Compound  Space group  Case  Theory  Result
alpha-ScO(OH)  Pnma  -  GW (G0W0 from r²SCAN)  calculated band-gap energy 7.60 eV
Mn4C  Pm-3m  -  r²SCAN  calculated band-gap energy 0.00 eV
ScSi  Pnma, No. 62  (010) surface  r²SCAN  specific surface energy 1.42 J m⁻²
NaAsTeO6  P-31c, No. 163  -  r²SCAN  heat of formation -1.38 eV atom⁻¹